Calculated properties

Within PBEsol, a (10-10) slab of UPtAl (space group P-62m, no. 189) (17.8 Å film) is found to have a magnetic moment per atom of 0.71 μB/atom.
Within r2SCAN, Mn4Co8Pb3Sb (space group Pm-3m) is found to have a magnetic moment per atom of 1.37 μB/atom.
TaWNb2Co6Al6 (space group I4mm, no. 107) was studied in MS1, where its magnetic moment per atom equals 0.38 μB/atom.
KCoCl3 (space group P63/mmc, no. 194) was studied in HSE06+SOC, where its magnetic moment per atom equals 0.60 μB/atom.